- triclinic strontium pyrovanadate: r2SCAN frequency ω of the strongest infrared-active mode 730 cm⁻¹, absolute infrared intensity of the most intense band 1273 km/mol, sum of IR intensities 7148 km/mol, frequency of the highest polar LO mode 970 cm⁻¹
- beta-copper gallium oxide: r2SCAN frequency ω of the strongest infrared-active mode 500 cm⁻¹, absolute infrared intensity of the most intense band 313 km/mol, sum of IR intensities 1866 km/mol, frequency of the highest polar LO mode 711 cm⁻¹
- Co4B6O13 [I-43m]: r2SCAN+U and HSE06 frequency ω of the strongest infrared-active mode 909 cm⁻¹, absolute infrared intensity of the most intense band 12325 km/mol, sum of IR intensities 20196 km/mol, frequency of the highest polar LO mode 1177 cm⁻¹
- BaMg2Sn2O7 [I4/mmm]: r2SCAN frequency ω of the strongest infrared-active mode 442 cm⁻¹, absolute infrared intensity of the most intense band 2199 km/mol, sum of IR intensities 8674 km/mol, frequency of the highest polar LO mode 776 cm⁻¹
- BaCuSe2O8 [P-1]: r2SCAN and HSE06 frequency ω of the strongest infrared-active mode 813 cm⁻¹, absolute infrared intensity of the most intense band 1192 km/mol, sum of IR intensities 5181 km/mol, frequency of the highest polar LO mode 928 cm⁻¹
- AgTeO2(NO3) [Pbcn]: r2SCAN frequency ω of the strongest infrared-active mode 1345 cm⁻¹, absolute infrared intensity of the most intense band 1451 km/mol, sum of IR intensities 5243 km/mol, frequency of the highest polar LO mode 1412 cm⁻¹
- Y3SbO7 [Cmcm]: r2SCAN frequency ω of the strongest infrared-active mode 281 cm⁻¹, absolute infrared intensity of the most intense band 1587 km/mol, sum of IR intensities 9149 km/mol, frequency of the highest polar LO mode 772 cm⁻¹
- Ga2ZnTeS3 [P1]: r2SCAN frequency ω of the strongest infrared-active mode 309 cm⁻¹, absolute infrared intensity of the most intense band 447 km/mol, sum of IR intensities 2139 km/mol, frequency of the highest polar LO mode 376 cm⁻¹
- bismuth niobate [C2/c]: r2SCAN frequency ω of the strongest infrared-active mode 525 cm⁻¹, absolute infrared intensity of the most intense band 2144 km/mol, sum of IR intensities 9630 km/mol, frequency of the highest polar LO mode 790 cm⁻¹
- Al6(BO3)5F3 [P63/m]: r2SCAN frequency ω of the strongest infrared-active mode 1316 cm⁻¹, absolute infrared intensity of the most intense band 5601 km/mol, sum of IR intensities 23149 km/mol, frequency of the highest polar LO mode 1446 cm⁻¹
- InCoF6 [P-1]: r2SCAN+U and HSE06 frequency ω of the strongest infrared-active mode 516 cm⁻¹, absolute infrared intensity of the most intense band 598 km/mol, sum of IR intensities 2585 km/mol, frequency of the highest polar LO mode 644 cm⁻¹
- InMgF5 [C2/c]: r2SCAN frequency ω of the strongest infrared-active mode 586 cm⁻¹, absolute infrared intensity of the most intense band 376 km/mol, sum of IR intensities 1757 km/mol, frequency of the highest polar LO mode 680 cm⁻¹
- LiNbO3-type zinc metagermanate [R3c]: r2SCAN frequency ω of the strongest infrared-active mode 421 cm⁻¹, absolute infrared intensity of the most intense band 1308 km/mol, sum of IR intensities 3809 km/mol, frequency of the highest polar LO mode 745 cm⁻¹
- RbCO2N5 [Cc]: r2SCAN frequency ω of the strongest infrared-active mode 1551 cm⁻¹, absolute infrared intensity of the most intense band 352 km/mol, sum of IR intensities 1545 km/mol, frequency of the highest polar LO mode 1569 cm⁻¹
- NaCuSe [P4/nmm]: r2SCAN frequency ω of the strongest infrared-active mode 166 cm⁻¹, absolute infrared intensity of the most intense band 199 km/mol, sum of IR intensities 408 km/mol, frequency of the highest polar LO mode 204 cm⁻¹
- Gd(SO4)(OH) [P21/c]: r2SCAN and HSE06 frequency ω of the strongest infrared-active mode 1152 cm⁻¹, absolute infrared intensity of the most intense band 901 km/mol, sum of IR intensities 5616 km/mol, frequency of the highest polar LO mode 3679 cm⁻¹
- Sr2PtTiO6 [I4/m]: r2SCAN frequency ω of the strongest infrared-active mode 569 cm⁻¹, absolute infrared intensity of the most intense band 4715 km/mol, sum of IR intensities 16845 km/mol, frequency of the highest polar LO mode 767 cm⁻¹
- PrSr2SbO6 [P21/c]: r2SCAN frequency ω of the strongest infrared-active mode 354 cm⁻¹, absolute infrared intensity of the most intense band 975 km/mol, sum of IR intensities 7985 km/mol, frequency of the highest polar LO mode 689 cm⁻¹
- SnHf3Sr4O12 [P-1]: r2SCAN frequency ω of the strongest infrared-active mode 210 cm⁻¹, absolute infrared intensity of the most intense band 1978 km/mol, sum of IR intensities 19953 km/mol, frequency of the highest polar LO mode 717 cm⁻¹
- Y3O4Br [Cmcm]: r2SCAN frequency ω of the strongest infrared-active mode 384 cm⁻¹, absolute infrared intensity of the most intense band 1808 km/mol, sum of IR intensities 6049 km/mol, frequency of the highest polar LO mode 628 cm⁻¹
- struvite-type TlMgAsO4·6H2O: r2SCAN+rVV10 and r2SCAN frequency ω of the strongest infrared-active mode 3113 cm⁻¹, absolute infrared intensity of the most intense band 5390 km/mol, sum of IR intensities 36716 km/mol, frequency of the highest polar LO mode 3539 cm⁻¹
- GaSe2 [P-1]: r2SCAN+rVV10 and r2SCAN frequency ω of the strongest infrared-active mode 190 cm⁻¹, absolute infrared intensity of the most intense band 179 km/mol, sum of IR intensities 433 km/mol, frequency of the highest polar LO mode 309 cm⁻¹
- Ruddlesden-Popper HfSr2O4: r2SCAN frequency ω of the strongest infrared-active mode 615 cm⁻¹, absolute infrared intensity of the most intense band 1766 km/mol, sum of IR intensities 6558 km/mol, frequency of the highest polar LO mode 735 cm⁻¹
- tantalum oxyphosphate [Cc]: r2SCAN frequency ω of the strongest infrared-active mode 1040 cm⁻¹, absolute infrared intensity of the most intense band 2422 km/mol, sum of IR intensities 11193 km/mol, frequency of the highest polar LO mode 1241 cm⁻¹
- BeMgS2 [Cm]: r2SCAN frequency ω of the strongest infrared-active mode 422 cm⁻¹, absolute infrared intensity of the most intense band 582 km/mol, sum of IR intensities 2124 km/mol, frequency of the highest polar LO mode 601 cm⁻¹
- Hf2Pt2AlBi [I-42d]: r2SCAN frequency ω of the strongest infrared-active mode 164 cm⁻¹, absolute infrared intensity of the most intense band 170 km/mol, sum of IR intensities 982 km/mol, frequency of the highest polar LO mode 285 cm⁻¹
- V2ZrO6 [Cm]: r2SCAN+U and HSE06 frequency ω of the strongest infrared-active mode 584 cm⁻¹, absolute infrared intensity of the most intense band 2303 km/mol, sum of IR intensities 13808 km/mol, frequency of the highest polar LO mode 929 cm⁻¹
- Ti4Ca4GeSi3O20 [P1]: r2SCAN frequency ω of the strongest infrared-active mode 85 cm⁻¹, absolute infrared intensity of the most intense band 3841 km/mol, sum of IR intensities 45234 km/mol, frequency of the highest polar LO mode 1011 cm⁻¹
- GaScTe3 [Pnma]: r2SCAN+rVV10 and r2SCAN frequency ω of the strongest infrared-active mode 181 cm⁻¹, absolute infrared intensity of the most intense band 588 km/mol, sum of IR intensities 1374 km/mol, frequency of the highest polar LO mode 266 cm⁻¹
- CdBaO2 [Pnma]: r2SCAN frequency ω of the strongest infrared-active mode 221 cm⁻¹, absolute infrared intensity of the most intense band 551 km/mol, sum of IR intensities 2573 km/mol, frequency of the highest polar LO mode 483 cm⁻¹
- MoSr3O6 [R-3]: r2SCAN frequency ω of the strongest infrared-active mode 360 cm⁻¹, absolute infrared intensity of the most intense band 3423 km/mol, sum of IR intensities 10360 km/mol, frequency of the highest polar LO mode 683 cm⁻¹
- Ti3VO8 [C222]: r2SCAN+U and HSE06 frequency ω of the strongest infrared-active mode 263 cm⁻¹, absolute infrared intensity of the most intense band 3359 km/mol, sum of IR intensities 21186 km/mol, frequency of the highest polar LO mode 822 cm⁻¹